Q: What does MACE-MPA-0 (machine-learned potential) give for B2 NiMn in Pm-3m?
A: The bulk modulus B_0 is 159 GPa.

Task: estimate the HSE06@PBE result for tetragonal Ba₂HfZrO₆ in No. 123 (-1% axial strain in the [110] direction).
Answer: calculated electronic band gap 5.1 eV

Q: What does r²SCAN give for tetragonal Na₂NiO₂ in No. 139 (remark: not the ground state)?
A: The maximum site-projected spin moment is 1.324 μB.

Task: estimate the rev-vdW-DF2 result for trigonal SnBrI in No. 156.
Answer: volume 37 Å^3/atom

Task: estimate the MACE-MPA-0 (machine-learned potential) result for B2 TiZn in Pm-3m.
Answer: E_form -0.2 eV/atom

Task: estimate the GGA-PBE result for rhombohedral BeHgS₂ in No. 160.
Answer: volume 20 Å^3/atom

Q: What does GGA-PBEsol give for tetragonal HfTiN₂ in No. 123 ([100], [001] shear strain component = +2.4%)?
A: The N(E) within ~0.2 eV of E_F is 0.400 states/eV per atom and the average electron speed at the Fermi level is 7.505 10⁵ m/s.

Q: What does MACE-MPA-0 (machine-learned potential) give for Fe2CoMn in P4/mmm (remark: without LO-TO splitting)?
A: The top zone-centre optical mode is 221 cm⁻¹.

In experiments on SiO2 (hexagonal), the density is 2650 kg/m³ (298 K).
Task: estimate the GGA-PBEsol result for fluorite-type SiO2 in Fm-3m.
Answer: mass per unit volume 4.245 g/cc, mean nearest-neighbour distance 1.969 Å, length of lattice vector a 4.547 Å and shortest interatomic distance involving Si 1.969 Å

Task: estimate the GGA-PBEsol result for tetragonal PbZrO₃ in No. 99 (-0.75% biaxial strain parallel to (001)) (remark: without LO-TO splitting).
Answer: top zone-centre optical mode 557 cm⁻¹

Q: What does SevenNet-0 (machine-learned potential) give for GaBP2 in P-4m2?
A: The volume is 16 Å^3/atom.

Task: estimate the PET-OMat-S (machine-learned potential) result for rhombohedral CaZnSeTe in No. 160.
Answer: volume 26 Å^3/atom